Computed values

* anti-NiAs-type RhB: PBEsol bulk elastic modulus 303 GPa
* Mo2WVS6Se2 [No. 1]: rVV10 bulk elastic modulus 55 GPa
* Ca2SrSe3 [No. 164]: PBEsol bulk elastic modulus 50 GPa
* B2 ScPt [Pm-3m]: PBEsol bulk elastic modulus 153 GPa
* WV2TiN4 [No. 156]: PET-OMAD-S (machine-learned potential) bulk elastic modulus 307 GPa
* AgScSnO4 [I-4]: SevenNet-l3i5 (machine-learned potential) bulk elastic modulus 45 GPa
* Al2GaPAs2 [No. 71]: HSE06 bulk elastic modulus 95 GPa
* SrCaBeP2 [Cmc21]: PET-MAD-S 1.6 (machine-learned potential) bulk elastic modulus 57 GPa